DFT results

Crystal, Case, Functional, Remark, Infrared intensity per cell for polarization perpendicular to the surface [km/mol]
hydroxylated (101) face of α-cristobalite SiO₂ with 4.9 OH nm⁻² present as single silanols, "band of the antisymmetric Ta-O stretch of OH bonded to Ta (mixed with the bend of OH bonded to Ta; one mode per cell) at the reacting site before the step Ta-O-H* + HfCl4 → Ta-O-HfCl3* + HCl (earlier: TaCl5 binds at O-H and loses Cl as HCl, then H2O replaces the grafted group's Cl with OH, releasing HCl (four times)), supercell cross-section 1.6 nm²", r²SCAN+rVV10, not checked against measurements, 60
H–Si(100)(2×1) with one Si–H bond per dimer atom, "band of the antisymmetric Si-O stretch of O bonded to C and Si (mixed with the O-C stretch of CH3 bonded to O; one mode per cell) at the reacting site after the step Si-H* + SiPh(OMe)3 → Si-SiPh(OMe)2* + MeOH, supercell cross-section 1.2 nm²", r²SCAN+rVV10, not checked against measurements; the product may have lower forms, 12